Relaxed structures from a DFT study of interstitial O near the interface of amorphous La2O3 on amorphous SiO2

They can include metastable forms and reference structures, such as a clean host or a free molecule. Learned potentials proposed many of the starting structures, and made any amorphous part.

A periodic cell (La36O125Si35, charge +2), relaxed in r2SCAN:
196
Lattice="11 0 0 0 11 0 0 0 26.0342" pbc="T T T"
La 4.874 10.461 0.009
Si 1.389 3.87 0.081
O 4.619 5.775 0.098
O 5.757 8.114 0.277
O 0.929 8.166 0.357
La 1.334 0.837 0.466
O 7.4 10.869 0.58
La 8.725 2.972 0.706
O 9.967 0.44 0.812
O 2.75 3.321 0.847
La 10.368 6.365 0.822
O 0.122 3.338 0.944
O 3.014 10.434 1.116
La 2.82 7.04 1.386
O 6.079 3.246 1.514
O 8.764 5.017 2.131
La 7.226 8.988 2.378
O 5.383 10.554 2.418
O 0.898 6.07 2.589
La 6.433 5.309 2.714
O 9.534 8.466 2.695
O 8.621 2.055 2.805
O 1.29 0.883 2.982
O 4.076 5.719 2.955
La 10.033 -0.001 3.262
La 6.369 1.539 3.327
La 2.717 3.809 3.313
O 2.697 8.296 3.42
La 3.175 10.618 3.476
O 6.388 7.488 3.959
O 4.025 2.11 4.088
La 9.649 3.947 4.13
La 0.213 7.577 4.201
O 7.869 10.378 4.308
O 6.946 4 4.494
O 0.984 3.638 4.841
O 10.042 1.68 5
La 4.022 7.142 4.958
O 0.294 9.862 5.039
O 3.579 4.893 5.601
O 10.034 5.786 5.611
O 6.175 1.344 5.715
La 1.186 1.453 5.76
La 7.45 8.553 5.951
O 1.798 7.359 6.106
O 2.929 10.696 6.115
La 5.368 3.548 6.202
La 8.375 1.073 6.378
La 1.413 5.092 6.743
O 5.315 8.235 6.773
La 1.287 9.356 7.157
O 8.649 3.114 7.558
O 7.347 10.363 7.568
La 4.895 10.57 7.611
O 10.52 0.316 7.697
O 1.518 2.744 7.682
O 8.876 7.979 7.68
La 8.798 5.641 7.792
O 6.222 5.001 8.016
O 5.05 2.027 8.26
O 10.902 5.159 8.585
O 2.994 9.372 8.643
O 2.897 5.37 8.839
La 4.753 6.873 9.028
La 10.554 2.705 9.095
La 9.177 9.901 9.121
La 3.188 2.938 9.342
La 6.995 3.004 9.307
O 5.209 9.256 9.769
O 8.808 1.377 10.034
O 8.519 4.615 10.121
O 10.813 8.168 10.215
O 0.35 9.524 10.422
La 1.204 5.916 10.468
O 1.137 3.57 10.684
O 2.654 1.171 10.831
La 2.887 9.848 10.947
O 6.095 6.641 11.081
O 3.17 7.282 11.116
O 8.485 9.823 11.41
O 4.146 3.798 11.511
O 6.511 2.404 11.595
La 6.383 8.861 11.736
La 8.036 5.386 12.151
La 8.513 1.166 12.254
Si 5.365 3.185 12.418
O 4.844 10.551 12.446
La 1.997 2.553 12.558
O 10.633 6.285 12.645
La 10.27 8.797 12.654
La 4.235 6.115 12.798
O 0.033 1.415 13.006
O 1.907 5.052 13.107
O 1.584 9.65 13.094
O 8.861 3.383 13.22
O 5.984 4.471 13.172
O 4.59 2.097 13.399
O 8.184 7.666 13.355
Si 4.747 0.492 13.736
Si 0.563 5.631 13.812
O 5.69 7.714 13.88
O 9.515 10.658 14.014
Si 10.613 0.76 14.447
O 3.336 0.205 14.489
Si 2.072 10.172 14.536
O 6.121 0.344 14.617
Si 7.136 7.758 14.611
Si 9.469 3.488 14.71
O 10.773 4.481 14.659
O 0.979 6.83 14.88
O 0.878 0.066 15.22
O 9.946 2.027 15.266
O 3.535 6.326 15.408
O 2.547 8.878 15.398
O 7.343 9.144 15.427
O 8.296 4.082 15.672
O 7.445 6.56 15.657
Si 2.244 7.339 15.753
Si 6.703 10.532 15.919
O 5.664 4.747 16.17
Si 7.259 5.123 16.358
Si 4.25 5.389 16.599
O 7.818 0.399 16.705
O 3.129 4.274 16.95
O 5.439 10.268 16.89
O 2.09 7.282 17.363
O 0.969 2.888 17.736
O 7.621 5.164 17.947
O 4.49 6.387 17.851
Si 8.287 1.151 18.055
O 9.896 1.335 18.131
O 7.566 2.595 18.185
Si 2.385 3.524 18.181
Si 3.343 7.407 18.409
Si 5.181 9.877 18.433
O 3.915 8.894 18.5
O 3.403 2.365 18.65
Si 10.758 2.552 18.768
O 9.762 3.829 18.934
Si 8.141 3.946 18.884
O 6.531 9.163 19.029
O 4.83 0.214 19.275
O 7.859 0.353 19.384
O 1.975 4.545 19.381
Si 3.76 1.291 19.8
O 2.887 6.937 19.86
Si 7.593 9.906 20.012
O 0.385 2.178 20.226
O 2.427 0.515 20.287
O 9.032 9.197 20.269
O 7.589 4.076 20.4
Si 2.514 5.526 20.543
O 4.396 2.144 21.031
Si 1.097 0.999 21.088
O 3.842 4.807 21.112
O 0.338 8.212 21.232
O 0.025 10.807 21.182
Si 10.253 9.406 21.338
O 6.787 10.089 21.4
O 1.489 5.924 21.746
Si 4.391 3.514 21.881
Si 7.439 3.822 21.978
Si 1.34 7.471 22.267
O 2.871 8.073 22.284
O 5.87 3.845 22.409
O 1.626 1.523 22.536
O 8.018 2.37 22.463
O 8.135 5.02 22.798
O 9.562 9.4 22.794
Si 6.306 10.057 22.903
O 3.497 3.31 23.228
O 4.758 9.663 23.18
Si 3.874 8.33 23.5
O 6.401 0.525 23.584
Si 2.45 2.154 23.776
O 0.826 7.742 23.781
O 7.176 8.991 23.754
Si 7.569 1.644 23.851
O 4.904 7.146 23.873
Si 8.76 8.69 23.97
O 9.021 7.116 24.082
Si 8.328 5.653 24.266
O 8.818 0.865 24.561
O 1.357 2.933 24.721
O 3.366 1.285 24.798
O 0.966 10.315 24.777
O 6.996 2.699 24.905
O 3.042 8.633 24.881
O 6.902 5.925 25.037
Si 1.333 8.794 24.967
O 9.258 4.837 25.26
Si 5.568 6.82 25.344
O 9.161 9.309 25.413
La 4.878 3.504 25.64
O 1.429 5.449 25.915
Si 8.834 10.848 25.872

A periodic cell (La36O125Si35, charge +2), relaxed in r2SCAN:
196
Lattice="11 0 0 0 11 0 0 0 26.0342" pbc="T T T"
Si 1.373 3.877 0.109
O 4.574 5.787 0.067
O 5.756 8.107 0.275
O 0.929 8.186 0.338
La 1.353 0.83 0.451
O 7.42 10.859 0.576
La 8.733 2.976 0.721
O 9.984 0.436 0.806
O 2.751 3.341 0.858
La 10.338 6.427 0.859
O 0.126 3.302 0.973
O 3.042 10.416 1.074
La 2.801 7.053 1.378
O 6.058 3.269 1.547
O 8.768 5.023 2.147
La 7.253 9.005 2.408
O 5.414 10.578 2.403
O 0.869 6.093 2.612
O 9.567 8.44 2.684
O 8.632 2.057 2.823
La 6.457 5.326 2.753
O 4.094 5.767 2.95
O 1.316 0.867 2.977
La 10.059 0.009 3.26
La 2.791 3.844 3.311
La 6.395 1.562 3.358
O 2.651 8.299 3.415
La 3.225 10.602 3.439
O 6.401 7.516 3.992
La 9.723 3.956 4.112
O 4.04 2.144 4.152
La 0.243 7.595 4.251
O 7.894 10.364 4.315
O 6.962 3.997 4.506
O 1.067 3.661 4.838
O 10.135 1.701 4.999
La 4.024 7.21 4.979
O 0.289 9.892 5.065
O 3.641 4.952 5.599
O 10.059 5.774 5.609
La 1.284 1.48 5.704
O 6.221 1.345 5.759
O 3.056 10.571 5.889
La 7.443 8.545 6.002
La 5.397 3.564 6.224
O 1.836 7.403 6.2
La 8.454 1.051 6.373
La 1.494 5.085 6.785
O 5.299 8.222 6.808
La 1.345 9.493 7.167
O 8.686 3.083 7.558
O 7.431 10.357 7.596
La 4.928 10.635 7.562
O 10.491 0.29 7.698
O 1.505 2.719 7.66
O 8.856 7.938 7.742
La 8.843 5.608 7.779
O 6.334 5.013 7.993
O 5.08 2.083 8.257
O 10.952 5.133 8.59
O 2.848 10.615 8.625
O 2.958 5.244 8.822
La 4.853 6.733 9.027
La 10.546 2.686 9.103
La 9.227 9.84 9.124
La 7.027 2.973 9.305
La 3.127 2.666 9.396
O 0.663 9.049 9.65
O 5.098 9.127 9.729
O 8.809 1.331 10.052
O 8.577 4.553 10.115
La 1.25 5.845 10.465
O 10.897 8.144 10.463
O 1.132 3.497 10.709
La 2.942 9.866 10.8
O 3.198 7.221 11.009
O 2.688 1.162 11.122
O 6.138 6.572 11.07
O 8.545 9.774 11.443
O 4.122 3.792 11.498
O 6.516 2.447 11.59
La 6.382 8.83 11.647
La 8.035 5.328 12.145
La 8.475 1.131 12.267
Si 5.342 3.197 12.408
O 4.952 10.584 12.352
La 1.96 2.565 12.677
O 10.553 6.236 12.661
La 4.225 6.112 12.764
La 10.177 8.724 12.831
O 10.953 1.395 12.998
O 1.508 9.613 12.98
O 1.882 5.093 13.077
O 5.949 4.482 13.18
O 8.826 3.342 13.254
O 4.601 2.101 13.4
O 8.125 7.607 13.383
Si 4.758 0.484 13.659
Si 0.527 5.613 13.802
O 5.625 7.744 13.839
O 9.465 10.643 14.078
O 3.318 0.155 14.339
Si 2.048 10.134 14.405
Si 10.582 0.745 14.451
O 6.089 0.333 14.609
O 10.793 4.424 14.644
Si 7.047 7.747 14.609
Si 9.459 3.466 14.729
O 0.924 6.819 14.872
O 0.886 0.034 15.146
O 9.948 2.012 15.3
O 2.54 8.842 15.267
O 3.499 6.288 15.379
O 7.288 9.13 15.423
O 8.302 4.112 15.683
O 7.329 6.559 15.674
Si 2.225 7.327 15.704
Si 6.668 10.531 15.912
O 5.628 4.695 16.179
Si 7.216 5.11 16.365
Si 4.216 5.362 16.582
O 7.794 0.395 16.693
O 3.088 4.259 16.942
O 5.415 10.285 16.902
O 2.077 7.323 17.314
O 0.948 2.865 17.739
O 4.456 6.381 17.817
Si 8.261 1.147 18.044
O 7.583 5.159 17.953
O 9.87 1.325 18.133
O 7.544 2.594 18.176
Si 2.362 3.504 18.181
Si 3.319 7.411 18.376
Si 5.166 9.879 18.443
O 3.904 8.89 18.496
O 3.391 2.353 18.645
Si 10.732 2.543 18.77
O 9.739 3.825 18.921
Si 8.118 3.941 18.884
O 6.514 9.159 19.036
O 4.81 0.205 19.301
O 7.827 0.354 19.374
O 1.956 4.522 19.384
Si 3.744 1.293 19.811
O 2.844 6.93 19.818
Si 7.586 9.906 20.006
O 0.352 2.179 20.232
O 9.034 9.209 20.249
O 2.407 0.528 20.304
O 7.581 4.069 20.406
Si 2.498 5.525 20.525
O 4.379 2.161 21.034
Si 1.077 1.013 21.103
O 3.84 4.825 21.093
O 0.339 8.221 21.212
O 0.012 10.815 21.205
Si 10.247 9.408 21.33
O 6.802 10.091 21.406
O 1.478 5.926 21.732
Si 4.378 3.535 21.878
Si 7.429 3.821 21.986
Si 1.339 7.475 22.247
O 2.875 8.065 22.262
O 5.858 3.855 22.412
O 1.605 1.556 22.543
O 8.001 2.367 22.47
O 8.133 5.007 22.816
O 9.545 9.376 22.779
Si 6.305 10.061 22.902
O 3.476 3.347 23.222
O 4.754 9.667 23.159
Si 3.876 8.329 23.479
O 6.392 0.525 23.594
Si 2.44 2.187 23.779
O 0.823 7.749 23.76
O 7.168 9.003 23.77
Si 7.565 1.641 23.861
O 4.918 7.156 23.856
Si 8.752 8.685 23.971
O 8.997 7.11 24.095
Si 8.315 5.644 24.285
O 8.822 0.86 24.555
O 1.349 2.955 24.737
O 3.365 1.317 24.791
O 0.975 10.324 24.751
O 6.996 2.689 24.924
O 3.041 8.627 24.857
Si 1.336 8.802 24.944
O 6.878 5.902 25.045
O 9.249 4.848 25.291
Si 5.554 6.82 25.337
O 9.18 9.307 25.404
La 4.878 3.516 25.652
Si 8.851 10.844 25.866
O 1.388 5.458 25.959
La 4.914 10.457 26.021

A periodic cell (La36O125Si35, charge -1, net moment 1 μB), relaxed in r2SCAN:
196
Lattice="11 0 0 0 11 0 0 0 26.0342" pbc="T T T"
Si 1.362 3.895 0.036
La 4.868 10.43 0.119
O 5.697 8.08 0.255
O 0.941 8.188 0.349
La 1.311 0.883 0.488
O 7.388 10.827 0.577
O 9.954 0.417 0.823
La 8.708 2.993 0.774
O 2.715 3.336 0.812
O 0.104 3.306 0.865
La 10.319 6.417 0.9
O 2.966 10.46 1.116
La 2.819 6.996 1.378
O 6.107 3.233 1.5
O 8.77 4.954 2.177
O 5.346 10.525 2.441
O 9.499 8.198 2.512
La 7.247 8.942 2.457
O 0.926 6.078 2.561
La 6.433 5.31 2.731
O 8.593 2.043 2.832
O 1.288 1.008 2.927
O 4.078 5.664 2.9
La 10.026 0.068 3.314
La 2.647 3.766 3.332
La 6.346 1.498 3.407
O 2.78 8.269 3.359
La 3.06 10.603 3.522
O 6.379 7.454 3.99
O 4.078 2.197 4.077
La 0.188 7.549 4.172
La 9.518 3.885 4.298
O 7.92 10.211 4.309
O 6.93 4.071 4.503
O 0.444 9.833 4.766
O 0.914 3.637 4.886
La 4.033 7.099 4.937
O 10.012 1.622 5.073
O 3.538 4.867 5.572
O 9.982 5.837 5.615
O 6.373 1.447 5.704
La 1.151 1.47 5.847
O 1.821 7.309 5.997
O 2.975 10.722 6.035
La 5.319 3.463 6.134
La 7.44 8.553 6.072
La 8.431 1.051 6.64
La 1.416 5.116 6.741
O 5.247 8.178 6.839
La 1.306 9.349 7.02
O 10.677 0.14 7.55
O 8.707 3.265 7.468
O 7.295 10.249 7.584
O 1.464 2.81 7.732
O 9.03 8.023 7.729
La 4.85 10.515 7.73
La 8.84 5.7 7.774
O 6.252 5.056 8.06
O 5.016 2.057 8.227
O 10.932 5.338 8.602
O 2.803 9.624 8.656
O 2.91 5.454 8.82
La 4.815 6.865 9.023
La 10.546 2.844 9.194
La 6.947 3.092 9.248
La 9.437 9.893 9.206
La 3.175 3.005 9.336
O 8.545 1.295 9.586
O 5.213 9.191 9.806
O 8.661 4.466 10.183
La 1.188 6.127 10.439
O 10.484 0.866 10.587
O 0.172 8.55 10.565
O 1.204 3.719 10.699
O 2.742 1.221 10.829
La 2.779 9.825 10.889
O 6.183 6.598 11.117
O 3.229 7.302 11.15
O 8.5 9.818 11.421
O 4.278 3.828 11.465
O 6.624 2.429 11.577
La 6.37 8.902 11.693
La 8.754 1.2 12.075
La 8.083 5.353 12.152
Si 5.46 3.178 12.398
La 2.063 2.594 12.514
O 4.752 10.491 12.5
O 10.682 6.253 12.656
La 10.287 8.79 12.675
La 4.297 6.101 12.765
O 1.526 9.769 13.116
O 6.046 4.443 13.217
O 1.98 5.056 13.226
O 0.177 1.601 13.256
O 4.634 2.094 13.344
O 8.912 3.37 13.273
O 8.22 7.588 13.398
Si 4.698 0.497 13.731
Si 0.601 5.631 13.843
O 5.697 7.7 13.904
O 9.521 10.806 13.991
O 3.272 0.318 14.515
Si 10.616 0.842 14.565
Si 7.145 7.753 14.604
Si 2.029 10.251 14.558
O 6.038 0.353 14.665
O 10.777 4.536 14.739
Si 9.492 3.514 14.761
O 0.986 6.879 14.891
O 0.823 0.036 15.351
O 9.931 2.084 15.429
O 3.552 6.381 15.426
O 2.573 8.935 15.368
O 7.375 9.175 15.37
O 8.294 4.149 15.687
Si 2.26 7.401 15.731
O 7.412 6.633 15.758
Si 6.693 10.524 15.895
O 5.658 4.773 16.207
Si 7.254 5.165 16.382
Si 4.246 5.436 16.603
O 7.803 0.393 16.699
O 5.467 10.193 16.905
O 3.116 4.325 16.961
O 2.094 7.357 17.349
O 0.987 2.873 17.736
O 4.479 6.42 17.873
Si 8.292 1.151 18.029
O 7.616 5.175 17.98
O 9.903 1.312 18.148
O 7.585 2.6 18.158
Si 2.389 3.541 18.175
Si 3.326 7.437 18.414
Si 5.196 9.87 18.452
O 3.429 2.392 18.623
O 3.913 8.915 18.567
Si 10.768 2.54 18.758
O 9.78 3.824 18.908
Si 8.157 3.941 18.876
O 6.527 9.158 19.085
O 4.854 0.241 19.248
O 7.848 0.366 19.363
O 1.961 4.532 19.396
Si 3.782 1.315 19.773
O 2.836 6.94 19.845
Si 7.601 9.935 20.028
O 2.445 0.537 20.246
O 0.385 2.173 20.222
O 9.043 9.222 20.253
O 7.629 4.04 20.399
Si 2.502 5.53 20.546
O 4.416 2.17 20.999
Si 1.122 1 21.075
O 3.849 4.826 21.091
O 0.31 8.193 21.226
O 0.067 10.791 21.158
Si 10.257 9.414 21.336
O 6.83 10.167 21.419
O 1.485 5.926 21.755
Si 4.405 3.533 21.867
Si 7.463 3.801 21.982
Si 1.327 7.479 22.274
O 2.847 8.097 22.252
O 5.887 3.865 22.369
O 1.659 1.521 22.509
O 8.016 2.341 22.461
O 8.172 4.992 22.79
O 9.546 9.441 22.775
Si 6.294 10.098 22.91
O 4.742 9.688 23.084
O 3.506 3.317 23.195
Si 3.859 8.374 23.466
O 6.369 0.556 23.602
O 7.162 9.022 23.744
Si 2.462 2.166 23.769
O 4.887 7.185 23.815
O 0.817 7.769 23.775
Si 7.566 1.647 23.874
Si 8.748 8.707 23.949
O 9.001 7.132 23.973
Si 8.327 5.673 24.251
O 8.8 0.837 24.562
O 1.355 2.966 24.659
O 3.372 1.306 24.787
O 3.036 8.681 24.84
O 0.946 10.342 24.751
O 7.012 2.736 24.891
O 6.884 5.968 24.963
Si 1.327 8.831 24.971
O 9.23 4.893 25.283
Si 5.529 6.814 25.29
O 9.164 9.298 25.39
La 4.865 3.455 25.704
O 1.39 5.467 25.874
Si 8.824 10.829 25.888
O 4.573 5.74 26.016

A periodic cell (La36O125Si35), relaxed in r2SCAN:
196
Lattice="11 0 0 0 11 0 0 0 26.0342" pbc="T T T"
Si 1.356 3.898 0.04
La 4.879 10.426 0.096
O 5.719 8.079 0.257
O 0.947 8.186 0.351
La 1.331 0.884 0.473
O 7.408 10.824 0.589
La 8.703 2.985 0.732
O 9.977 0.416 0.811
O 2.722 3.355 0.807
O 0.106 3.316 0.889
La 10.319 6.426 0.868
O 2.985 10.461 1.111
La 2.817 6.978 1.359
O 6.119 3.222 1.502
O 8.752 4.976 2.142
La 7.259 8.92 2.423
O 5.363 10.505 2.439
O 9.527 8.253 2.531
O 0.903 6.055 2.561
O 8.621 2.04 2.806
La 6.444 5.255 2.78
O 1.328 1.033 2.941
O 4.09 5.669 2.905
La 10.049 0.058 3.284
La 2.677 3.762 3.301
La 6.386 1.451 3.4
O 2.739 8.252 3.358
La 3.07 10.584 3.506
O 6.401 7.45 4.009
O 4.157 2.265 4.081
La 9.624 3.892 4.165
La 0.227 7.571 4.152
O 7.924 10.256 4.28
O 7.009 4.002 4.552
O 0.479 9.864 4.762
O 0.971 3.627 4.879
La 4.032 7.098 4.929
O 10.038 1.647 5.056
O 3.564 4.883 5.593
O 10.024 5.784 5.592
O 6.284 1.31 5.745
La 1.16 1.49 5.828
O 1.827 7.332 6.025
La 7.383 8.602 6.038
O 3.001 10.771 6.002
La 5.3 3.392 6.097
La 8.431 1.038 6.57
La 1.429 5.129 6.736
O 5.222 8.227 6.822
La 1.34 9.4 7.009
O 10.562 0.006 7.556
O 8.609 3.163 7.601
La 8.804 5.663 7.66
O 8.89 7.944 7.702
O 7.343 10.289 7.658
La 4.859 10.587 7.69
O 1.4 2.816 7.754
O 6.261 5.072 8.083
O 4.993 2.093 8.257
O 10.896 5.346 8.585
O 2.789 9.852 8.662
O 2.893 5.456 8.833
La 4.817 6.87 9.02
La 10.512 2.998 9.236
La 9.357 9.759 9.164
La 6.891 3.177 9.269
La 3.121 2.998 9.364
O 8.739 1.219 9.798
O 5.188 9.181 9.802
O 8.642 4.477 10.203
La 1.184 6.171 10.44
O 10.046 0.956 10.461
O 0.118 8.514 10.541
O 1.17 3.752 10.74
O 2.665 1.26 10.902
La 2.851 9.861 10.893
O 6.175 6.581 11.107
O 3.227 7.322 11.134
O 4.253 3.826 11.467
O 8.483 9.811 11.457
O 6.582 2.403 11.588
La 6.366 8.875 11.692
La 8.077 5.368 12.177
La 8.592 1.147 12.28
Si 5.43 3.182 12.406
O 4.811 10.545 12.46
La 2.02 2.62 12.576
O 10.677 6.266 12.662
La 10.287 8.775 12.683
La 4.284 6.109 12.767
O 1.55 9.743 13.099
O 0.101 1.51 13.162
O 6.037 4.449 13.204
O 1.986 5.085 13.214
O 8.882 3.356 13.288
O 4.616 2.113 13.375
O 8.211 7.599 13.399
Si 4.729 0.51 13.723
Si 0.605 5.643 13.842
O 5.693 7.707 13.895
O 9.508 10.753 14.067
O 3.32 0.27 14.506
Si 10.63 0.812 14.548
Si 2.061 10.224 14.541
O 6.098 0.367 14.625
Si 7.136 7.758 14.611
O 10.8 4.505 14.699
Si 9.499 3.509 14.764
O 0.979 6.869 14.907
O 0.87 0.054 15.312
O 9.964 2.072 15.395
O 3.554 6.363 15.421
O 2.577 8.912 15.365
O 7.356 9.17 15.391
O 8.321 4.149 15.702
O 7.411 6.619 15.74
Si 2.264 7.381 15.741
Si 6.704 10.542 15.897
O 5.668 4.758 16.197
Si 7.26 5.159 16.386
Si 4.255 5.419 16.601
O 7.817 0.403 16.701
O 5.453 10.256 16.886
O 3.126 4.309 16.954
O 2.105 7.338 17.356
O 0.984 2.888 17.739
O 4.493 6.407 17.864
Si 8.296 1.158 18.041
O 7.617 5.181 17.981
O 9.906 1.326 18.148
O 7.585 2.607 18.159
Si 2.393 3.543 18.179
Si 3.347 7.431 18.411
Si 5.198 9.889 18.431
O 3.928 8.914 18.527
O 3.423 2.389 18.634
Si 10.769 2.552 18.766
O 9.777 3.833 18.92
Si 8.155 3.947 18.882
O 6.541 9.175 19.037
O 4.85 0.238 19.258
O 7.853 0.375 19.375
O 1.976 4.55 19.389
Si 3.777 1.312 19.783
O 2.874 6.949 19.852
Si 7.603 9.93 20.012
O 0.392 2.183 20.226
O 9.046 9.222 20.243
O 2.441 0.533 20.256
O 7.614 4.047 20.399
Si 2.519 5.54 20.546
O 4.409 2.165 21.012
Si 1.118 1.004 21.08
O 3.858 4.826 21.096
O 0.321 8.204 21.223
O 0.056 10.803 21.163
Si 10.257 9.417 21.329
O 6.812 10.121 21.402
O 1.496 5.935 21.749
Si 4.404 3.531 21.874
Si 7.46 3.803 21.981
Si 1.333 7.485 22.27
O 2.855 8.103 22.259
O 5.887 3.852 22.385
O 1.655 1.524 22.517
O 8.029 2.348 22.457
O 8.168 4.998 22.785
O 9.546 9.432 22.77
Si 6.299 10.083 22.9
O 4.747 9.688 23.112
O 3.5 3.327 23.204
Si 3.867 8.366 23.472
O 6.386 0.548 23.578
O 7.168 9.018 23.748
Si 2.46 2.173 23.77
O 4.901 7.181 23.819
O 0.821 7.77 23.775
Si 7.574 1.641 23.858
Si 8.753 8.702 23.948
O 9.007 7.127 23.996
Si 8.33 5.666 24.248
O 8.806 0.839 24.563
O 1.347 2.96 24.672
O 3.373 1.315 24.792
O 0.963 10.34 24.757
O 7.011 2.72 24.884
O 3.044 8.664 24.853
O 6.889 5.948 24.973
Si 1.336 8.826 24.97
O 9.242 4.878 25.27
Si 5.542 6.81 25.293
O 9.174 9.295 25.389
La 4.878 3.463 25.689
O 1.379 5.471 25.873
Si 8.839 10.826 25.884
O 4.575 5.745 26.02

A periodic cell (La36O125Si35, charge -1, net moment 1 μB), relaxed in r2SCAN:
196
Lattice="11 0 0 0 11 0 0 0 26.0342" pbc="T T T"
O 4.573 5.759 0.003
Si 1.365 3.89 0.057
La 4.865 10.453 0.088
O 5.71 8.101 0.246
O 0.928 8.185 0.346
La 1.31 0.873 0.484
O 7.383 10.838 0.553
O 9.948 0.425 0.816
La 8.706 2.989 0.806
O 2.719 3.323 0.826
O 0.108 3.29 0.878
La 10.317 6.415 0.951
O 2.977 10.455 1.1
La 2.806 7.014 1.407
O 6.107 3.229 1.513
O 8.769 4.942 2.226
La 7.222 8.953 2.416
O 5.357 10.542 2.427
O 0.908 6.108 2.617
O 9.479 8.223 2.555
La 6.426 5.293 2.765
O 1.276 0.949 2.921
O 8.585 2.012 2.856
O 4.065 5.659 2.916
La 10.037 0.027 3.305
La 2.644 3.765 3.35
La 6.351 1.491 3.442
O 2.803 8.285 3.372
La 3.086 10.601 3.517
O 6.383 7.457 3.966
O 4.065 2.184 4.108
La 0.107 7.518 4.27
O 7.884 10.223 4.314
La 9.503 3.855 4.371
O 6.891 4.013 4.52
O 0.923 3.588 4.903
O 0.359 9.807 4.856
La 4.001 7.095 4.955
O 10.043 1.566 5.079
O 3.522 4.856 5.586
O 9.994 5.753 5.654
O 6.358 1.395 5.771
La 1.176 1.434 5.877
O 1.801 7.301 6.043
La 7.462 8.532 5.99
O 2.958 10.685 5.999
La 5.281 3.426 6.158
La 8.472 0.979 6.603
La 1.385 5.084 6.753
O 5.271 8.135 6.813
La 1.202 9.325 7.091
O 9.293 8.086 7.397
O 8.765 3.187 7.479
O 7.351 10.185 7.641
O 10.63 0.149 7.698
La 4.821 10.487 7.656
O 1.473 2.786 7.753
La 8.815 5.78 7.955
O 6.26 4.968 8.063
O 4.969 1.988 8.25
O 10.913 5.298 8.638
O 2.768 9.779 8.64
O 2.901 5.41 8.821
La 4.824 6.791 8.973
La 10.526 2.847 9.211
La 6.999 2.957 9.182
La 9.283 9.681 9.153
La 3.167 2.97 9.376
O 5.165 9.141 9.761
O 8.792 1.331 9.891
O 8.672 4.338 10.107
O 8.123 7.319 10.154
La 1.199 6.117 10.452
O 0.127 8.537 10.459
O 1.166 3.682 10.74
O 2.682 1.224 10.911
La 2.943 9.814 10.865
O 6.057 6.487 11.057
O 3.203 7.293 11.128
O 8.569 9.945 11.448
O 6.527 2.471 11.501
O 4.157 3.843 11.532
La 6.512 8.801 11.553
La 8.101 5.44 11.973
La 8.525 1.202 12.148
Si 5.414 3.231 12.385
O 4.998 10.57 12.362
La 2.033 2.595 12.57
O 10.71 6.279 12.626
La 10.295 8.778 12.614
La 4.269 6.121 12.778
O 0.004 1.487 12.932
O 1.593 9.692 13.036
O 8.867 3.438 13.201
O 6.038 4.493 13.165
O 1.977 5.064 13.237
O 4.675 2.111 13.361
O 8.242 7.624 13.374
Si 4.827 0.498 13.641
Si 0.597 5.654 13.832
O 5.723 7.737 13.827
O 9.528 10.721 14.014
O 3.409 0.198 14.388
Si 10.619 0.832 14.38
Si 2.096 10.236 14.453
O 6.153 0.373 14.608
Si 7.154 7.765 14.568
Si 9.465 3.541 14.68
O 10.753 4.556 14.696
O 0.976 6.881 14.9
O 0.943 0.193 15.127
O 9.982 2.092 15.245
O 3.554 6.415 15.419
O 2.523 8.957 15.38
O 7.366 9.149 15.407
O 8.289 4.103 15.679
O 7.411 6.602 15.686
Si 2.247 7.416 15.736
Si 6.731 10.539 15.877
O 5.65 4.771 16.177
Si 7.253 5.149 16.34
Si 4.251 5.451 16.585
O 7.835 0.401 16.698
O 3.116 4.345 16.938
O 5.47 10.273 16.868
O 2.103 7.363 17.355
O 0.99 2.91 17.725
O 7.61 5.18 17.943
O 4.495 6.428 17.857
Si 8.305 1.169 18.028
O 9.915 1.354 18.111
O 7.583 2.612 18.165
Si 2.394 3.574 18.162
Si 3.351 7.455 18.401
Si 5.206 9.913 18.41
O 3.937 8.937 18.516
O 3.429 2.424 18.622
Si 10.771 2.575 18.744
O 9.778 3.854 18.896
Si 8.154 3.964 18.863
O 6.545 9.203 19.033
O 4.849 0.266 19.231
O 7.882 0.391 19.373
O 1.972 4.579 19.373
Si 3.781 1.339 19.766
O 2.884 6.971 19.845
Si 7.606 9.952 20.011
O 2.442 0.563 20.239
O 0.385 2.2 20.209
O 9.044 9.233 20.25
O 7.638 4.078 20.393
Si 2.521 5.561 20.533
O 4.419 2.183 20.997
Si 1.118 1.027 21.068
O 3.852 4.836 21.086
O 0.325 8.223 21.215
O 0.06 10.82 21.154
Si 10.26 9.434 21.33
O 6.808 10.154 21.395
O 1.495 5.953 21.734
Si 4.411 3.547 21.865
Si 7.471 3.822 21.976
Si 1.334 7.5 22.264
O 2.854 8.119 22.251
O 5.894 3.883 22.359
O 1.655 1.55 22.503
O 8.02 2.36 22.453
O 8.183 4.996 22.805
O 9.555 9.444 22.772
Si 6.298 10.104 22.896
O 4.747 9.698 23.104
O 3.515 3.332 23.196
Si 3.86 8.382 23.472
O 6.381 0.567 23.576
O 7.17 9.029 23.727
Si 2.465 2.185 23.767
O 4.883 7.188 23.82
O 0.82 7.769 23.767
Si 7.572 1.661 23.865
Si 8.752 8.711 23.944
O 9.001 7.136 23.982
Si 8.328 5.679 24.268
O 8.807 0.846 24.546
O 1.364 2.986 24.664
O 0.943 10.338 24.748
O 3.371 1.314 24.778
O 3.032 8.682 24.844
O 7.013 2.736 24.894
O 6.876 5.969 24.964
Si 1.322 8.826 24.97
O 9.22 4.906 25.317
Si 5.528 6.824 25.296
O 9.163 9.307 25.386
La 4.872 3.473 25.716
O 1.387 5.467 25.925
Si 8.823 10.841 25.872
